V3ICl7 (space group P3m1) | HSE06 | computed bandgap energy: 0.88 eV
Sr$_2$Pt$_4$GaSb$_3$ (space group P$\bar{4}$m2, No. 115) | r2SCAN | mean atomic volume: 22.4 Å3/atom
Ru$_7$IrO$_{16}$ (space group Immm, No. 71) | HSE06 | computed bandgap energy: 0.44 eV
La$_2$Rh$_2$CuGe$_3$ (space group Amm2, No. 38) | r2SCAN | 400–700 nm absorption cross section per volume of a sphere in water in the small-particle limit: 16 μm²/μm³ | 700–1350 nm absorption cross section per volume of a sphere in water in the small-particle limit: 6.4 μm²/μm³
MgOsF6 (space group R-3) | r2SCAN shifted to the HSE06 gap | computed blueshift of the absorption onset from the bandgap: 0.12 eV | lowest photon energy with direct absorption coefficient α$_{dir}$ ≥ 10 μm⁻¹: 6.75 eV | direct-transition absorption coefficient α(589 nm): 0.00 per μm | theoretical maximum power conversion efficiency of a 0.5 μm thick solar cell from direct absorption: 4.8 %
Ca$_2$Zn$_{12}$Al$_5$ (space group R$\bar{3}$m, No. 166) | r2SCAN | avg. Bader charge (Ca): 1.35 e | avg. Bader charge (Zn): -0.44 e | avg. Bader charge (Al): 0.53 e
Y$_3$Ni$_2$PtIn$_3$ (space group P$\bar{6}$2m, No. 189) | r2SCAN | Y 4d PDOS at E$_F$ (states/eV/Y atom): 1.07 | Ni 3d PDOS at E$_F$ (states/eV/Ni atom): 0.54 | Pt 5d PDOS at E$_F$ (states/eV/Pt atom): 0.31 | In 5s PDOS at E$_F$ (states/eV/In atom): 0.025 | In 5p PDOS at E$_F$ (states/eV/In atom): 0.89
Pd$_6$Cu$_2$Ga (space group Fmmm, No. 69) | r2SCAN | real part of the dielectric function at 633 nm: -8.9 | Im(ε) at 633 nm: 16
SnGeP$_2$ (space group Ima2, No. 46) | r2SCAN | 400–700 nm absorption cross section per volume of a sphere in water in the small-particle limit: 8.5 μm²/μm³ | 700–1350 nm absorption cross section per volume of a sphere in water in the small-particle limit: 4.1 μm²/μm³
CsGdO$_2$ (space group R$\bar{3}$m, No. 166) | r2SCAN | paramagnetic Curie–Weiss temperature: -23 K
Hf$_3$Zr$_7$Ga$_3$Sb$_3$ (space group P$\bar{6}$2m, No. 189) | r2SCAN | computed bandgap energy: 0.00 eV
Zn$_2$GaTaN$_4$ (space group Pmn2$_1$, No. 31) | r2SCAN | ratio of bulk modulus to shear modulus: 2.38 | longitudinal sound velocity: 6.02 km/s | transverse sound velocity: 3.12 km/s | average acoustic velocity: 3.49 km/s | Debye temperature θ$_D$: 452 K | κ$_{ph}$,min: 1.3 W m-1 K-1